Calculations on BaMn$_2$O$_8$ (space group Fddd, No. 70) with r²SCAN yield a gap slope with pressure of -32.3 meV/GPa, a calculated gap slope with log volume of 1.25 eV, a calculated least direct gap slope with log volume of 1.33 eV, a log moment slope with log volume of 0.24 and a hydrostatic bulk modulus of 38.7 GPa.